Simulation summary

1. magnesium indium oxide (MgIn10O16) [R3m], temperature: 300, mass of: In, mass: 27.0: Boltzmann equation in r²SCAN, with In's mass set to 27 κ_l,avg (300 K, BTE, r2SCAN, mass of one element modified) 9.92 W/m-K, lattice thermal conductivity along the most conductive direction at 300 K (BTE, r2SCAN, atomic mass of one element changed) 10.79 W/m-K, lowest directional κ_L at 300 K (r2SCAN, phonon BTE, mass of one element altered) 8.17 W/m-K, lattice thermal conductivity anisotropy κ_max/κ_min at 300 K with one element's mass changed (BTE, r2SCAN) 1.32, orientationally averaged lattice thermal conductivity κ_l at 300 K with monoisotopic elements and mass substitution on one species (Peierls–Boltzmann equation, r2SCAN) 9.94 W/m-K, mean phonon Γ/ω at 300 K (r2SCAN BTE, atomic mass of one species altered) 1.34 %
2. Ag2ZnSiO4 [Pc]: strained cells' levels (r²SCAN, without spin-orbit coupling) electron deformation potential 3.9 eV
3. Ga4As2O9 [Pbam]: r2SCAN atomic volume 12.3 Å^3/atom
4. silver cadmium aluminum telluride (AgCdAlTe3) [C222_1], (510) surface: r2SCAN (remark: perhaps lowered by a distortion) surface formation energy 0.32 J/m^2
5. Pd5InP [P4/mmm]: r2SCAN bulk modulus B_0 171 GPa
6. zinc vanadium oxide (Zn4V2O9) [P2_1]: r²SCAN+U (remark: without LO-TO splitting) highest-frequency Γ mode without LO–TO splitting 971 cm-1
7. Hg2BeTe3 [Cmc21], (310) surface: r2SCAN surface formation energy 0.18 J/m^2
8. rubidium tin telluride (RbSnTe3) [P-1]: r²SCAN+rVV10 ρ_calc 4.87 g/cm³, decomposition energy ΔE_d (compound minus competing phases) 37 meV per atom, cohesive energy E_c 2.91 eV atom⁻¹
9. lithium beryllium antimonide (LiBeSb) [P6_3mc]: r2SCAN phononic thermal conductivity κ_ph parallel to the crystallographic a axis at 300 K from the BTE at the r2SCAN level 8.87 W/m-K, b-axis κ_l at T = 300 K obtained by solving the BTE with the r²SCAN functional 8.87 W/m-K, c-axis phonon thermal conductivity κ_ph at T = 300 K (Boltzmann transport equation, r²SCAN meta-GGA) 10.53 W/m-K, Λ at κ_cum/κ_L = 0.5 (r2SCAN phonon BTE, 300 K) 40.3 nm, direction-averaged phonon thermal conductivity of the isotopically pure crystal at 300 K from the Boltzmann transport equation with r2SCAN 9.60 W/m-K, relative weight of four-phonon processes in the scattering of heat-conducting phonons at 300 K (r2SCAN Boltzmann transport) 16.5 %
10. intermetallic InGaBi2 [I-42d]: r²SCAN+rVV10 bulk modulus B_0 41 GPa
11. potassium neodymium telluride (KNdTe2) [R-3m]: HSE06 (remark: 4f levels left out) calculated energy band gap 1.86 eV
12. zinc beryllium telluride (ZnBeTe2) [P-4m2]: PBEsol, with HSE06's band energies electron mobility weighted by the density-of-states effective mass to the power 3/2 55 cm²/(V s), electron mobility along the c axis of a tetragonal, trigonal or hexagonal crystal 360 cm²/(V s)